At the transition-state theory on CCSD(T)//ωB97M-V level, the gas-phase reaction IrCl3 + H2 → IrHCl2 + HCl (remark: not checked against measurements; the program warned about an electronic state; oxidative addition wasn't searched) shows a log10 of the pseudo-first-order rate constant in s⁻¹ at 100 Pa of co-reactant and 200 °C of 2.6, a log10 of the pseudo-first-order rate constant in s⁻¹ at 100 Pa of co-reactant and 300 °C of 3.0 and a log10 of the pseudo-first-order rate constant in s⁻¹ at 100 Pa of co-reactant and 400 °C of 3.3.
According to r²SCAN, O on P's site next to a vacancy of In in zinc-blende InP in F-43m (charge -2) (remark: such values missed their lab check, which had only other elements; one k-point can split like atoms by about 0.3 eV) has an initial-state In 3d core-level binding-energy shift relative to the perfect crystal, averaged over 3 atoms 2.8 Å from the defect center of 0.01 eV, an initial-state P 2p core-level binding-energy shift relative to the perfect crystal, averaged over 3 atoms 3.1 Å from the defect center of -1.01 eV, an initial-state In 3d core-level binding-energy shift relative to the perfect crystal, averaged over 6 atoms 4.3 Å from the defect center of -0.63 eV, an initial-state P 2p core-level binding-energy shift relative to the perfect crystal, averaged over 3 atoms 5.0 Å from the defect center of -0.34 eV and an initial-state In 3d core-level binding-energy shift relative to the perfect crystal, averaged over 2 atoms 5.4 Å from the defect center of -0.63 eV.
According to ωB97M-V//r²SCAN+rVV10, GeCl4 adsorbed on β-Si3N4(0001) with 6.0 NH2 and 6.0 NH per nm² (coverage 0.67 per nm², intact) (remark: not checked against measurements; a bond of the surface opens) has an adsorption energy, negative when adsorption is favourable of -0.57 eV.
At the r²SCAN+rVV10 level, brittle cleavage parallel to the (0001) crystallographic plane of BN in P63/mmc (hexagonal layer structure, separated at a 3.26 Å interplanar gap, each half ending in B and N atoms) (remark: not checked against measurements) shows a relaxed cleavage energy (sum over both faces, 1×1 cell) of 0.407 J/m², a sum of the unrelaxed surface energies of the two cleavage faces (γ_1 + γ_2) of 0.408 J/m², an ideal cleavage strength (rigid separation) of 2.36 GPa and a crack opening at the maximum of the traction–separation curve of 0.6 angstrom.
According to r²SCAN-D4//ωB97M-V, the gas-phase reaction AlMe2Cl + H2O → AlMe2(OH) + HCl (remark: not checked against measurements; the saddle lies below the separated products; the reactants first form a complex; the barrier from the reactants' complex may be much higher) has a one-step activation enthalpy at 298 K relative to the separated reactants of -11.0 kJ mol⁻¹.
At the HSE06 on r²SCAN geometries level, an O atom (bonded to 2 In and 1 Zn; 3.23 Å from the defect) at interstitial H (charge +1; as a hydroxyl; nearest metals Zn at 2.3 Å, Zn at 2.3 Å, Zn at 2.5 Å, In at 2.6 Å and In at 2.7 Å) in amorphous In-Ga-Zn oxide (In:Ga:Zn = 3:1:2) (remark: such values missed their lab check; a learned potential made the glass) shows a ¹⁷O QCC (C_Q) of 4.88 MHz.
According to RPBE//rev-vdW-DF2, the reaction Cu(acac)2* → Cu(CH3C(O)CHC(CH2)O)(acac)* + H* on Al-terminated θ-CuAl2(001) precovered with 21.9 Cu per nm² (1.83 nm² cell, acac: acetylacetonate) (remark: counts from the reactant's rearranged layer; the top may be too high, as its layer is in a higher form than the reactant's; the layer is metastable; the clean surface was searched harder than the layer; it binds differently on the clean surface) has a transition-state destabilization relative to the clean surface, both energies referenced to the gas (positive = less stable) of 1.97 eV.
According to harmonic transition-state theory on optB88-vdW//rev-vdW-DF2, the reaction RuCp(CO)* → Ru(CO)* + (Cp)* on Ru(0001) (remark: the same calculation in rev-vdW-DF2 missed its lab check on barriers; close to its periodic image, so may depend on the cell's size; DFT didn't follow the whole path) has a log₁₀ of the forward rate constant k_f (s⁻¹) at 200 °C of 4.9, a log₁₀ of the forward rate constant k_f (s⁻¹) at 300 °C of 6.2, a log₁₀ of the forward rate constant k_f (s⁻¹) at 400 °C of 7.1 and a lg(k_rev/s⁻¹) at 300 °C, site-normalised, unit coverages of 7.1.
At the LAK on r²SCAN geometries level, an In atom (bonded to 5 O at 2.02 to 2.23 Å) in amorphous In-Ga-Zn oxide (In:Ga:Zn = 4:2:3) (defect-free, quenched sample 5) (remark: such values missed their lab check, which had only other elements; a learned potential made the glass) shows a C_Q(¹¹⁵In) of -236 MHz.
According to HSE, an oxygen interstitial in MgO in Fm-3m (charge -1, spin 1/2, about D3d symmetry, nucleus: Mg with 6 O at 2.11 to 2.17 Å, 2.63 Å from the atom with the most spin, mean of 2 alike) (remark: this charge is never the stable one; the isotropic part lacks core polarization) has an isotropic part of the ²⁵Mg hyperfine tensor of 0.83 MHz and an anisotropic ²⁵Mg hyperfine coupling constant b (A∥ = a + 2b) of -0.22 MHz.
According to transition-state theory on ωB97M-V//PBE0-D3(BJ), the gas-phase reaction Se(iBu)2 → SeH(iBu) + Me2C=CH2 (remark: not checked against measurements) has a log10[k∞(200 °C)/s⁻¹] of -17.9, a log10[k∞(300 °C)/s⁻¹] of -12.2 and a log10[k∞(400 °C)/s⁻¹] of -8.2.
At the ωB97M-V//ωB97X-D3(BJ) level, the gas-phase fragmentation [Ni(CO)3]⁺ → [Ni(CO)2]⁺ + CO (remark: not checked against measurements; unsure, as CCSD(T) disagrees; the double hybrid and the other functionals disagree) shows a reaction energy for dissociation at 0 K of 0.93 eV.
According to HSE, Si on Hf's site in HfZrO4 in Pc (polar orthorhombic phase, Hf and Zr in alternate (001) planes, charge -1, spin 1/2, about C1 symmetry, nucleus: O with 2 Zr at 2.06 to 2.14 Å and 1 Hf at 2.09 Å, 2.8 Å from the atom with the most spin) has a ¹⁷O A-tensor eigenvalue of smallest magnitude of -21.4 MHz, an oxygen-17 hyperfine interaction tensor eigenvalue with the middle absolute value of -21.4 MHz, a principal component of A(¹⁷O) with the largest absolute value of -32.0 MHz and a core contribution to the ¹⁷O Fermi contact term of 2.26 MHz.
At the optB88-vdW//rev-vdW-DF2 level, cyclo-C(CH3)CH2CH2CH2CH_ads at the Ir(211) surface (remark: the same calculation in rev-vdW-DF2 missed its lab check) shows a surface binding energy of the adsorbate, E_b (negative if bound) of -2.19 eV and a formation energy relative to CH4(g) and H2(g) of 3.06 eV.
According to LC-ωPBE-D3(BJ)/SMD//B3LYP-D4, aqueous-phase scission of the silicon–oxygen bond in Si(OSiH3)2F-OSiH3 (a molecular model for SiO2) by the H2PO4⁻ ion (associative attack at 1 molar etchant, with 3 more water molecules included explicitly) (remark: this method missed its lab check) has a Δ‡G at 25 °C (greatest increase from the reactants or any preceding local minimum) of 35.5 kJ mol⁻¹ and a log₁₀(k_TST/s⁻¹) per bond (25 °C, [etchant] = 1 M) of 6.6.
According to RPBE + Boltzmann transport with electron-phonon scattering, WC-type NbN in P-6m2 (remark: the same calculation in r2SCAN missed its lab check on Hall coefficients for a constant mean free path) has a low-field ordinary Hall constant at 295 K for a field applied along the a direction (positive if hole-like) of 81.6 ×10⁻¹⁰ m³/C, a 295 K low-field ordinary Hall coefficient (B along c, electrons negative, holes positive) of 54.9 ×10⁻¹⁰ m³/C, a direction-averaged ordinary low-field Hall coefficient R_H at 295 K (negative for electrons) of 72.7 ×10⁻¹⁰ m³/C and a μ_Hall (295 K, e-ph scattering only, from direction-averaged quantities) of 190 cm²/Vs.
At the HSE06 (relaxed in HSE06) level, N on O's site in amorphous InGaZnO4 of low density (4.75 g/cm³) (at an O site originally bonded to Ga at 1.82 Å, In at 2.15 Å, In at 2.16 Å) (remark: a learned potential made the glass; not checked against measurements, and a related check on crystals missed; one site in one model) shows a correlation energy U including structural relaxation of 1.04 eV.
According to rev-vdW-DF2, one I atom filling a single Ni vacancy 4.0 Å beneath the Ni/Si-terminated (111) facet of NiSi (lattice parameters b < a < c) (remark: this method missed its lab check on pure metals; metastable, as a structure with a displaced host atom lies over 1 eV lower) has a ΔE_sub for μ(I) = E(HI gas) − ½ E(H2 gas) and μ(Ni) = E(FM solid Ni) of 5.82 eV.
According to harmonic transition-state theory on r²SCAN+rVV10//rev-vdW-DF2, the surface step CHCHCCHCHO* + O* → CHCHCCHCO* + OH* on the (111) face of copper (remark: the same calculation in rev-vdW-DF2 missed its lab check on barriers) has a 200 °C forward rate constant per site at unit coverages, log10(k/s⁻¹) of 1.7, a 300 °C forward rate constant per site at unit coverages, log10(k/s⁻¹) of 3.7, a 400 °C forward rate constant per site at unit coverages, log10(k/s⁻¹) of 5.2 and a lg(k_rev/s⁻¹) at 300 °C, site-normalised, unit coverages of 1.7.
At the LDA level, monoclinic (P21/c) ZrO2 with Nb on 6.25% of the cation sites and N on 3.12% of the anion sites (stress-free, one quasi-random Zr30Nb2O62N2 cell) shows an orientationally averaged static dielectric constant, clamped cell of 20.4, a lowest principal static κ at fixed strain of 16.3, an intermediate principal clamped static permittivity ε^S of 21.7 and a maximum principal static dielectric constant, strain-clamped of 23.1.
According to transition-state theory on r²SCAN+rVV10, the reaction Si-OH + H2 → Si-H + H2O of one molecule with one Si-OH bond in amorphous SiO2 with one OH group per six Si atoms (Si36O75H6 model) (scissile bond 1.62 Å, one site picked for a low-lying TS, Si reaction center bound to 4 O, departing O bound to 1 H and 1 Si at 114° from the scissile bond) (remark: not checked against measurements; the glass is a bond-switching model; the highest of 2 saddles; no tunnelling or back reaction) has a common logarithm of the preexponential factor A in s⁻¹ (T = 900 °C, zero-point contribution included) of 9.6.
According to RPBE at r²SCAN's lattice, P on Si's site in alpha-quartz SiO2 in P3221 (charge +1, C2 symmetry) has a mean P–O distance (defect P to 4 O neighbours) of 1.550 angstrom.
According to r²SCAN+rVV10//PBE0-D3(BJ), the gas-phase reaction Ru(chd)(CO)3 → Ru(chd)(CO)2 + CO (chd: 1,3-cyclohexadiene) (remark: the same calculation in ωB97M-V missed its lab check) has an enthalpy of reaction at 298 K of 184.2 kJ mol⁻¹.
At the PBEsol ΔSCF on r²SCAN+rVV10 geometries level, a surface Al atom (bonded to 3 O, and to O of the adsorbate; 0.4 Å above the adsorbate-free surface's top heavy atom) beside intact adsorbed AlMe2(OiPr) on clean α-Al2O3(0001) (adsorption density 0.73 nm⁻²) (remark: its lab check passed, but had no case like this; its calibration, in a metal, may not carry over; at best metastable, as a reacted form is lower) shows an Al 2p3/2 binding energy (referenced to the vacuum level of the adsorbate-free surface, calibrated to one measured line) of 78.75 eV.
According to optB88-vdW//rev-vdW-DF2, the reaction BN* → B* + N* on Al/Ni-terminated NiAl(110) (remark: not checked against measurements) has a reaction energy with each species adsorbed separately of 0.70 eV.
At the GGA-PBEsol level, sulfur replacing tungsten at the pure edge (1/2)⟨111⟩ dislocation in W in Im-3m (b = 1/2⟨111⟩, line direction ⟨112⟩, slip plane (110), defect spacing of 7.7 Å along the line) shows a bulk value of the shortest S bond length of 2.49 angstrom and a net charge on the sulfur atom from Löwdin population analysis, in the bulk of 0.03 e.
At the rev-vdW-DF2 level, CCC adsorbed on Si-terminated Mo5Si3(110) shows a shortest adsorbate-to-substrate C–Si bond distance of 1.89 angstrom, a shortest adsorbate-to-substrate C–Mo bond distance of 2.09 angstrom and a maximum C–C bond distance in the adsorbate of 1.38 angstrom.
At the r²SCAN-D4//ωB97X-D3(BJ) level, electron-impact ion-pair formation from gas-phase MoCl(CO)2 producing MoCl(CO)⁻ and CO⁺ (remark: not checked against measurements; a ground state's spin is unsure) shows a thermochemical threshold at 0 K of 13.88 eV.
According to r²SCAN + dilute-defect thermodynamics, a silicon interstitial in Mo3Si in Pm-3n (remark: not checked against measurements; a host atom left its site as it relaxed) has an effective E_f of the defect in stoichiometric material at low T of 6.66 eV.
At the HSE06 on r²SCAN geometries level, an O atom (bonded to 1 In, 2 Ga and 1 Zn at 1.90 to 2.24 Å) in amorphous In-Ga-Zn oxide (In:Ga:Zn = 1:3:2) (defect-free, quenched sample 2) (remark: such values missed their lab check; a learned potential made the glass; the sign means little, as η is near 1) shows a ¹⁷O QCC (C_Q) of -2.32 MHz.
At the HSE06 on r²SCAN geometries level, an O atom (bonded to 1 In and 2 Ga at 1.87 to 2.09 Å) in amorphous indium gallium zinc oxide with an atomic ratio of In:Ga:Zn = 1:2:1 (quenched sample no. 3, free of defects) (remark: such values missed their lab check; a learned potential made the glass) shows a ¹⁷O QCC (C_Q) of 5.19 MHz.
At the PBE0-D3(BJ)/SMD//B3LYP-D4 with 12 explicit outer waters level, the aqueous half-reaction [MoOCl(OH)2(H2O)2] + e⁻ ⇌ [MoCl(OH)4(H2O)]⁻ (remark: the method's mean absolute error on like measurements is 0.19 V) shows an E°_red (vs. SHE) of -0.41 V.